orthorhombic Co1 Nb1 Ta1 (space group No. 69), (110) surface plane, film thickness 8.5 Å by hybrid DFT (HSE06) → calculated band gap 0.00 eV
1T-titanium disulphide (space group No. 164), substitutional Se on the Ti site, sublattice concentration 1/9 by r²SCAN+D3(BJ) → lattice constant a 3.429 Å, lattice constant c 5.701 Å, mean distance from the doped site to its 6 nearest neighbours 2.443 Å, change in volume per atom 1.621 %
AgCuSn (space group I4/mmm), (100) surface, 8.2 Å film by hybrid DFT (HSE06) → work function 4.33 eV
tetragonal As4 Hg2 Si1 Sn1 (space group No. 82), (100) surface plane, film thickness 6.0 Å by hybrid DFT (HSE06) → ionization potential 5.31 eV